Computed values

Crystal & Space group & System & Functional & Direction-averaged surface stress (tensile positive) [N/m] \\
\hline
CaNiPt & Imma, no. 74 & (011) surface plane, outermost layer half a plane of Pt, subsurface Ca & r2SCAN & 2.6 \\
Sc6Se2S3 & C2/m & (131) surface, ending in Sc6Se2S3 over Sc6Se2S3 & r2SCAN & 2.0 \\
NbFe$_{6}$Al$_{5}$ & Immm, no. 71 & (011) surface plane, outermost layer half a plane of Al, subsurface Fe, Al, Fe and Al & r2SCAN & 0.9 \\
Ba$_{4}$IrO$_{6}$ & R$\bar{3}$c, no. 167 & (11$\bar{2}$0) surface plane, outermost layer 2 Ba, subsurface 2 O & r2SCAN & 0.9 \\
beta-BiFeO$_{3}$ & Pnma, no. 62 & (010) surface plane, outermost layer half a plane of BiO, subsurface O & r²SCAN+U & -0.8 \\
C$_{6}$H$_{6}$Cl$_{2}$FeN$_{2}$S$_{2}$ & C2/c, no. 15 & (100) surface plane, outermost layer H, subsurface C & r²SCAN+rVV10 & 0.1 \\
shandite-type Rh$_{3}$In$_{2}$S$_{2}$ & - & (0001) surface plane, outermost layer half a plane of In, subsurface S & r2SCAN & 0.9 \\
TiMoCu & P4/nmm & (100) surface, ending in TiMoCu over TiMoCu & r2SCAN & 2.3 \\
LaIr$_{2}$SnP & P4/nmm, no. 129 & (101) surface plane, outermost layer La, subsurface IrP & r2SCAN & -0.8 \\
Ca$_{2}$RuO$_{4}$ & Pbca, no. 61 & (001) surface plane, outermost layer O, subsurface Ca & r2SCAN & 0.7 \\
Ta$_{5}$S$_{8}$ & P6$_{3}$/mmc, no. 194 & (10$\bar{1}$0) surface plane, outermost layer half a plane of Ta, subsurface 2 S & r2SCAN & 0.8 \\
Co$_{8}$Pt$_{3}$ & C2/m, no. 12 & (010) surface plane, outermost layer Co$_{8}$Pt$_{3}$, subsurface Co$_{8}$Pt$_{3}$ & r2SCAN & 1.5 \\
K$_{2}$AlF$_{5}$ & P4/mmm, no. 123 & (100) surface plane, outermost layer half a plane of K, subsurface 2 F & r2SCAN & -0.1 \\
KNaPrNbO$_{5}$ & P4/nmm, no. 129 & (101) surface plane, outermost layer Na, subsurface 2 O & r2SCAN & 0.1 \\
CaPtCuSi$_{2}$ & I$\bar{4}$m2, no. 119 & (001) surface plane, outermost layer half a plane of Ca, subsurface Si & r2SCAN & 0.1 \\
ZrNi2P2 & I4/mmm & (103) surface, ending in Ni over P & r2SCAN & 3.3 \\